{"formula": "AlHFCl⁺ → Cl⁺ + AlHF in the gas phase", "xc": "ωB97M-V//ωB97X-D3(BJ)", "remark": "not checked against measurements", "dissociation energy at 0 K [eV]": 6.67}
{"formula": "T-phase (P42/nmc) ZrO2 (101) film with 5 layers of metal ions and vacuum on both sides", "case": "indexed on a 3.6 × 3.6 × 5.2 Å cell, 1×2 cell, bare", "xc": "r2SCAN+rVV10", "remark": "this method missed its lab check", "change from the bulk in the spacing between cation layers 1 and 2 (counted from the surface, mean of both faces) [%]": -1.4, "change from the bulk in the spacing between cation layers 2 and 3 (counted from the surface, mean of both faces) [%]": -0.1}
{"formula": "AlN (aluminium nitride)", "sg": "P6_3mc", "case": "periodically ordered alloy containing 1 Y_Al per 2 Al lattice sites, wurtzite structure, neutral AlYN2 cell of symmetry P3m1, Y fills whole (0001) planes, in shear on (10-10) along [-12-10], other stresses relaxed", "xc": "r²SCAN", "volume change (at 15.7% shear strain) [%]": -0.3, "volume change (at 17.5% shear strain) [%]": -0.3, "volume change (at 21% shear strain) [%]": 0.4}
{"formula": "zinc-blende boron monophosphide", "sg": "F-43m", "case": "C_i, charge +1, 1 unpaired electron, no free-carrier scattering, 1e20 defects/cm³, 300 K, relaxation-time approximation", "xc": "HSE06 (partly with r2SCAN force constants) + T-matrix and Boltzmann transport", "remark": "the same calculation in r2SCAN missed its lab check on dopants that give free carriers; leaves out scattering by the defect's spin or reorientation; from a small supercell, whose images affect the defect strongly", "phonon frequency (below which 50% of the heat is carried) [THz]": 3.2, "phonon mean free path (below which 50% of the heat is carried) [nm]": 840}
{"formula": "ZnS (wurtzite, P6_3mc)", "case": "stress-free", "xc": "r2SCAN+rVV10", "remark": "not checked against measurements", "static permittivity perpendicular to c (at fixed strain)": 8.15, "static permittivity along c (at fixed strain)": 8.63, "optical permittivity perpendicular to c": 5.39, "optical permittivity along c": 5.51}
{"formula": "shorted metal-ferroelectric-metal structure of Pca2_1 Hf0.5Zr0.5O2(001) with Ti-terminated TiN(111) as top and bottom electrodes", "case": "8 cation planes thick, ordered alloy, rock-salt TiN strained to fit the film, abrupt single-domain model, polarization counted from cubic fluorite, with 1/6 O removed for each outermost cation at its top interface, polarized away from the top interface", "xc": "spin-polarized r2SCAN+rVV10 on geometries relaxed without spin", "remark": "the same calculation in HSE06 missed its lab check; the film became distorted at an interface", "electron barrier (interface that the polarization points away from) [eV]": 0.77, "electron barrier (interface that the polarization points toward) [eV]": 0.50, "hole barrier (interface that the polarization points away from) [eV]": 3.81, "hole barrier (interface that the polarization points toward) [eV]": 4.07}
{"formula": "O vacancy near the interface of nitrided SiO2 on Si(001)", "case": "0.2 Å into the amorphous SiO2 from interface 1, total charge 0, reaction: Si-Si + H2 → Si-H + H-Si", "xc": "r2SCAN+rVV10", "remark": "one path at one site in one model; an end point may not be fully relaxed; not checked against measurements", "energy of the initial state relative to the neutral site alone and H2 in the gas [eV]": 0.52, "energy of the transition state relative to the neutral site alone and H2 in the gas [eV]": 1.98, "energy of the final state relative to the neutral site alone and H2 in the gas [eV]": 0.21}
{"formula": "clean Si(100)-p(2×2) with buckled dimers", "case": "GeH4 adsorbed, 1.18 nm² cell, gas at 10 Pa", "xc": "transition-state theory on r2SCAN+rVV10", "log10 of the equilibrium fractional coverage by the intact molecule, ignoring reactions (250 °C)": -6.6}
{"formula": "dissociation of adsorbed HCO into adsorbed CO and H on Mo/N-terminated β-Mo2N(001)", "xc": "optB88-vdW//rev-vdW-DF2", "remark": "the same calculation in rev-vdW-DF2 missed its lab check", "activation barrier from the adsorbed reactant [eV]": 0.41}
{"formula": "subsurface interstitial H under the ferromagnetic Ni(111) surface", "case": "2.1 H atoms/nm², most stable site up to 2.15 Å deep", "xc": "rev-vdW-DF2", "height of H above the clean surface's top atoms [Å]": -0.86, "distance from H to the nearest Ni [Å]": 1.73, "Bader charge of H [e]": -0.17, "change in the slab's magnetic moment [μB]": -0.7}
{"formula": "adsorbed layer of H atoms on Al/Ru-terminated RuAl(110)", "case": "1.01 nm² cell", "xc": "optB88-vdW//rev-vdW-DF2", "remark": "not checked against measurements", "mean formation energy per adsorbate (15.8 per nm², against H2(g)) [eV]": -0.49, "mean formation energy per adsorbate (17.8 per nm², against H2(g)) [eV]": -0.45, "mean formation energy per adsorbate (21.7 per nm², against H2(g)) [eV]": -0.40, "mean formation energy per adsorbate (23.7 per nm², against H2(g)) [eV]": -0.37}
{"formula": "rupture of the silicon–silicon bond in a Si(SiH3)2(OH)-SiH3 cluster representing silicon by two molecules of HF in aqueous medium", "case": "3 further explicit waters, etchant at 1 mol/L, its parts already together, associative path", "xc": "LC-ωPBE-D3(BJ)/SMD//B3LYP-D4", "remark": "this method missed its lab check", "Gibbs energy of the reactant complex relative to the separated reactants (25 °C) [kJ/mol]": 34.0, "Gibbs energy of the first transition state relative to the separated reactants (Si-F forms and 3 H transfers, 25 °C) [kJ/mol]": 73.7, "Gibbs energy of the first intermediate relative to the separated reactants (adduct, 25 °C) [kJ/mol]": 72.1, "Gibbs energy of the second transition state relative to the separated reactants (Si-Si breaks, 25 °C) [kJ/mol]": 122.0, "Gibbs energy of the second intermediate relative to the separated reactants (with the bond broken and a new group on the center, 25 °C) [kJ/mol]": 110.2, "Gibbs energy of the product complex relative to the separated reactants (25 °C) [kJ/mol]": -70.9}
{"formula": "gaseous CrO2Br2", "case": "name: dibromodioxochromium", "xc": "ωB97M-V//ωB97X-D3(BJ)", "Br 4p share of the orbital emptied by vertical ionization [%]": 95, "O 2p share of the orbital emptied by vertical ionization [%]": 4, "root-mean-square radius of the orbital emptied by vertical ionization [Å]": 2.2}
{"formula": "clean (111) surface of copper", "case": "reaction Hf(OiPr)4 → C12H27HfO4* + H* (by C-H scission; Hf(OiPr)4 = tetraisopropoxohafnium), 1.48 nm² cell, gas at 10 Pa", "xc": "transition-state theory on r2SCAN+rVV10", "remark": "this method missed its lab check on sticking probabilities; with estimated vibrations", "Arrhenius activation energy of the reaction from the adsorbed state (250 °C) [eV]": 0.90, "log10 of the prefactor of the reaction from the adsorbed state in s⁻¹ (250 °C)": 11.8, "log10 of the rate constant of the reaction from the adsorbed state in s⁻¹ (250 °C)": 3.1, "log10 of the reverse rate constant in s⁻¹ (250 °C)": 8.9, "log10 of the reaction probability per collision (250 °C)": 0.0}
{"formula": "amorphous InGaZnO4 of low density (5.53 g/cm³)", "case": "O atom (bonded to 1 In, 1 Ga and 1 Zn; 3.60 Å from the defect) at an O vacancy holding two H (charge +2; as one H on metal and a hydroxyl; the missing O was bonded to 1 Ga and 2 Zn; nearest metals Ga at 2.1 Å, Zn at 2.2 Å, Zn at 2.5 Å, Zn at 3.3 Å and Ga at 3.9 Å)", "xc": "HSE06 on r2SCAN geometries", "remark": "such values missed their lab check; a learned potential made the glass", "quadrupole coupling C_Q of ¹⁷O [MHz]": 5.81}
{"formula": "host-network oxygen near the interface of a-InGaZnO4 covered by a-Al2O3", "case": "2.0 Å into the amorphous Al2O3 from interface 2, total charge +1, reaction: O-H → H on another O, sought towards the channel's middle", "xc": "HSE06 + transition-state theory with a kT/h prefactor", "remark": "one path at one site in one model; not checked against measurements", "log10 of the zero-point-corrected forward rate per second (at 125 °C)": 9.8, "log10 of the zero-point-corrected forward rate per second (at 400 °C)": 11.3}
{"formula": "gaseous Ti(OMe)2", "case": "name: dimethoxotitanium", "xc": "B2GP-PLYP-D3(BJ)//ωB97X-D3(BJ)", "remark": "not checked against measurements", "vertical ionization energy [eV]": 6.50, "adiabatic ionization energy [eV]": 6.34}
{"formula": "reaction MoO(OH)Br2* + H* → MoOBr2* + H2O* on Si-terminated tetragonal MoSi2(112)", "xc": "harmonic transition-state theory on optB88-vdW//rev-vdW-DF2", "remark": "the same calculation in rev-vdW-DF2 missed its lab check on barriers; the surface itself rearranges; only an estimate, as no saddle converged; further bonds break past the saddle", "log10 of the forward rate constant in s⁻¹ (200 °C, per site at unit coverages)": 3.6, "log10 of the forward rate constant in s⁻¹ (300 °C, per site at unit coverages)": 5.4, "log10 of the forward rate constant in s⁻¹ (400 °C, per site at unit coverages)": 6.6, "log10 of the backward rate constant in s⁻¹ (300 °C, per site at unit coverages)": 12.2}
{"formula": "Sr-substituted m-phase HfO2 (P21/c) with a Sr cation fraction of 3.12% and a compensating O-vacancy fraction of 1.56%", "case": "clamped to the polar phase's (001) plane at +3% biaxial strain, in its own lowest orientation, one quasi-random Hf31SrO63 cell", "xc": "HSE06 on r2SCAN+rVV10 geometries", "remark": "not checked against measurements", "highest filled level relative to the polar Pca21 film's (aligned at the anions) [eV]": -0.06, "lowest empty level relative to the polar Pca21 film's (aligned at the anions) [eV]": 0.31}
{"formula": "bare, unpassivated (-111) surface of the monoclinic polymorph of HfO2", "case": "N atom (bonded to 2 C and Hf, and to Hf of the surface; N-C 1.46 to 1.48 Å, N-Hf 2.34 Å, N-surface Hf 2.38 Å) of intact adsorbed HfCp(NMe2)3, coverage 0.76 per nm²", "xc": "HSE06 ΔSCF on r2SCAN+rVV10 geometries", "remark": "not checked against measurements", "core-level N 1s binding-energy shift (relative to N bonded to 2 C and Hf in gaseous HfCp(NMe2)3) [eV]": 0.63}
{"formula": "gas-phase dissociation SnH3(NHtBu)⁻ → SnH3 + NHtBu⁻", "xc": "ωB97M-V//ωB97X-D3(BJ)", "remark": "not checked against measurements; the ion is at best metastable", "dissociation energy at 0 K [eV]": 1.84}
{"formula": "diamond-cubic Ge", "sg": "Fd-3m", "case": "Si on Ge's site next to interstitial H, at the measured lattice, charge -1, C3v symmetry, local vibrational mode: the 2nd highest of 3, a bend or wag of H across its bond to Si, 2-fold degenerate", "xc": "r²SCAN", "remark": "the cell may be too small", "share of the mode's kinetic energy (on the defect's H)": 0.98}
{"formula": "adlayer of RuCp on Ru(10-15)", "case": "1.69 nm² cell", "xc": "rev-vdW-DF2", "work function (2.4 per nm²) [eV]": 3.87, "mean Bader charge per adsorbate (2.4 per nm²) [e]": 0.00, "work function (3.0 per nm²) [eV]": 3.67, "mean Bader charge per adsorbate (3.0 per nm²) [e]": -0.05, "work function (3.5 per nm²) [eV]": 3.68, "mean Bader charge per adsorbate (3.5 per nm²) [e]": -0.10}
{"formula": "antipolar Pbca phase of Hf0.5Zr0.5O2 with Ga substituted on 6.25% of the cation sites and 1.56% of the O sites vacant for charge compensation", "case": "clamped to the polar phase's (111) plane at +1% biaxial strain, in its own lowest orientation, one quasi-random Hf15Zr15Ga2O63 cell", "xc": "HSE06 on r2SCAN+rVV10 geometries", "remark": "not checked against measurements", "energy relative to the polar Pca21 film [meV per formula unit]": 6.5}